With transition-state theory on optB88-vdW//r²SCAN+rVV10, we obtain for the reaction N-H* + Hf(NMe2)4 → N-Hf(NMe2)3* + HNMe2 (Hf(NMe2)4 = tetrakis(dimethylamido)hafnium) at a full inhibitor layer of dichlorodimethylsilane (bound by SiMe2Cl2 + H* → SiC2H6Cl* + HCl; 2.6 per nm²), less one molecule per cell, on amorphous Si3N4 with 4.3 NH2 and 4.3 NH per 100 Å² of surface (surface cell area 1.16 nm², p = 10 Pa) (remark: not checked against measurements; its edge-sharing tetrahedra may be unusually reactive; one patch of a glass that a learned potential made; the slab has a lower form; with estimated vibrations) a log10 of the net rate per site in s⁻¹, ignoring competing reactions (150 °C) of -5.5, a log10 of the net rate per site in s⁻¹, ignoring competing reactions (250 °C) of -5.6 and a log10 of the net rate per site in s⁻¹, ignoring competing reactions (350 °C) of -5.7. Calculations on the reaction O-[C4H12NSi]* + MoF6 → O-MoF5* + [C4H12NSi]F at a full inhibitor layer of bis(dimethylamino)dimethylsilane (bound by SiMe2(NMe2)2 + H* → SiC4H12N* + C2H7N; 1.8 per nm²), less one molecule per cell, on amorphous Al2O3 with 7.2 OH per nm² (1.11 nm² cell, gas at 10 Pa) with transition-state theory on r²SCAN+rVV10 (remark: not checked against measurements; from a constrained structure, not a true saddle; one patch of a glass that a learned potential made; other bonds change too; the slab has a lower form; with estimated vibrations) yield a log10 of the net rate per site in s⁻¹, ignoring competing reactions (250 °C) of 1.1, a log10 of the net rate per site in s⁻¹, ignoring competing reactions (400 °C) of 0.7 and a log10 of the net rate per site in s⁻¹, ignoring competing reactions (550 °C) of 0.4. With transition-state theory on optB88-vdW//r²SCAN+rVV10, we obtain for the reaction O-H* + CoCp2 → O-Co(C5H5)* + CpH (CoCp2 = bis(cyclopentadienyl)cobalt) on amorphous SiO2 with 4.1 OH per 100 Å² of surface (surface cell area 1.45 nm², p = 10 Pa) (remark: r2SCAN+rVV10 missed its lab check on sticking probabilities; a spin crossing wasn't calculated; its electronic state is in doubt; one patch of a glass that a learned potential made; other bonds change too; the slab has a lower form) a log10 of the net rate per site in s⁻¹, ignoring competing reactions (150 °C) of -2.9, a log10 of the net rate per site in s⁻¹, ignoring competing reactions (250 °C) of -1.4, a log10 of the net rate per site in s⁻¹, ignoring competing reactions (350 °C) of -0.4 and a log10 of the net rate per site in s⁻¹, ignoring competing reactions (450 °C) of 0.2. With transition-state theory on r²SCAN+rVV10, we obtain for the reaction Hf(NMe2)4 → Hf(NMe2)3* + NMe2* (Hf(NMe2)4 = tetrakis(dimethylamido)hafnium) at a full inhibitor layer of ethanol (bound by EtOH → C2H5O* + ½ H2; 4.7 per nm²) on clean Cu(111) (surface cell area 1.48 nm², p = 10 Pa) (remark: not checked against measurements; a product has no bond to the surface, and might desorb; from a constrained structure, not a true saddle; includes a rearrangement of the surface; the inhibitors move aside, over an unknown barrier; the product can fall back, so it assumes a further step that takes 1 s; with estimated vibrations) a log10 of the net rate per site in s⁻¹, ignoring competing reactions (150 °C) of -14.6, a log10 of the net rate per site in s⁻¹, ignoring competing reactions (250 °C) of -12.9 and a log10 of the net rate per site in s⁻¹, ignoring competing reactions (350 °C) of -12.3. Calculations on the reaction Hf(MeCp)2Me(OMe) → Hf(MeCp)2(OMe)* + Me* (Hf(MeCp)2Me(OMe) = methoxo(methyl)bis(methylcyclopentadienyl)hafnium) on pristine TiN(100) (surface cell area 1.16 nm², p = 10 Pa) with transition-state theory on r²SCAN+rVV10 (remark: this method missed its lab check on sticking probabilities; a higher saddle may lie on the way; crowded by its periodic images; the product can fall back, so it assumes a further step that takes 1 s) yield a log10 of the net rate per site in s⁻¹, ignoring competing reactions (150 °C) of 2.2, a log10 of the net rate per site in s⁻¹, ignoring competing reactions (250 °C) of -1.4, a log10 of the net rate per site in s⁻¹, ignoring competing reactions (350 °C) of -3.9 and a log10 of the net rate per site in s⁻¹, ignoring competing reactions (450 °C) of -5.7. Calculations on the reaction Ru(tmm)(CO)3 → Ru(tmm)(CO)2* + CO* (Ru(tmm)(CO)3 = tricarbonyl(trimethylenemethane)ruthenium) at a full inhibitor layer of HCOOH (bound by HCOOH → CHO2* + ½ H2; 7.6 per nm²), less one molecule per cell, on bare Ru(0001) (1.57 nm² cell, gas at 10 Pa) with transition-state theory on optB88-vdW//r²SCAN+rVV10 (remark: not checked against measurements; from a constrained structure, not a true saddle; the inhibitors move aside, over an unknown barrier; the product can fall back, so it assumes a further step that takes 1 s; the top may be a constrained point on the way into the layer; with estimated vibrations) yield a log10 of the net rate per site in s⁻¹, ignoring competing reactions (150 °C) of -9.6, a log10 of the net rate per site in s⁻¹, ignoring competing reactions (250 °C) of -10.5 and a log10 of the net rate per site in s⁻¹, ignoring competing reactions (350 °C) of -11.1. With transition-state theory on HSE06-D3(BJ)//r²SCAN+rVV10, we obtain for the reaction O-H* + Hf(NMe2)4 → O-Hf(NMe2)3* + HNMe2 (Hf(NMe2)4 = tetrakis(dimethylamido)hafnium) at a full inhibitor layer of ethanol (bound by EtOH + OH* → C2H5O* + H2O; 4.5 per nm²), less one molecule per cell, on hydroxylated monoclinic ZrO2(-111) facet bearing 4.5 bridging OH groups per square nanometer (surface cell area 1.33 nm², p = 10 Pa) (remark: not checked against measurements; with estimated vibrations) a log10 of the net rate per site in s⁻¹, ignoring competing reactions (150 °C) of 4.1, a log10 of the net rate per site in s⁻¹, ignoring competing reactions (250 °C) of 4.1 and a log10 of the net rate per site in s⁻¹, ignoring competing reactions (350 °C) of 3.7. With transition-state theory on HSE06-D3(BJ)//r²SCAN+rVV10, we obtain for the reaction O-H* + Hf(NMe2)4 → O-Hf(NMe2)3* + HNMe2 (Hf(NMe2)4 = tetrakis(dimethylamido)hafnium) on hydroxylated monoclinic HfO2(-111) slab with a terminal OH density of 2.3 nm⁻² and a bridging OH density of 2.3 nm⁻² (surface cell area 1.31 nm², p = 10 Pa) (remark: r2SCAN+rVV10 missed its lab check on sticking probabilities) a log10 of the net rate per site in s⁻¹, ignoring competing reactions (150 °C) of 4.1, a log10 of the net rate per site in s⁻¹, ignoring competing reactions (250 °C) of 4.1, a log10 of the net rate per site in s⁻¹, ignoring competing reactions (350 °C) of 4.0 and a log10 of the net rate per site in s⁻¹, ignoring competing reactions (450 °C) of 4.0.